Calculated properties

Bi2MgSe4 [R-3m], interstitial H by r2SCAN+rVV10 with HSE06 band edges -> transition level (+/−) above Ev 0.88 eV, transition level (+/−) below Ec 0.32 eV
AgCuCdSiTe4 [I-4], antisite silver on the cadmium sublattice (Ag_Cd) by r2SCAN+rVV10 with HSE06 band edges -> acceptor level (0/−) above Ev 0.04 eV, acceptor level (0/−) below Ec 1.13 eV